compound, symmetry, system, theory, remark, result
NiCo₃Al₄, "P4/mmm, #123", -, DFT (PBEsol), -, D(E) averaged from about 0.2 eV below to about 0.2 eV above EF 0.565 states/eV per atom; Hill-averaged shear modulus GH 90.13 GPa; Hill-averaged Young's modulus 233.0 GPa; C11 288.0 GPa; C12 117.3 GPa; C13 167.2 GPa
CaRh₃Ge₂, "P6/mmm, #191", -1% uniaxial strain parallel to [0001], DFT (PBEsol), "doubtful: the k-mesh, or the interpolation on it, may be too coarse", D(E) averaged from about 0.2 eV below to about 0.2 eV above EF 0.314 states/eV per atom
ZnAl₄As₄S, "R3m, #160", -, HSE06 hybrid DFT, -, atomic volume 22 A^3/atom
TiPt₂S₂Se₄, "P3m1, #156", -, r²SCAN+D3(BJ), -, formation energy from the elements -0.8 eV per atom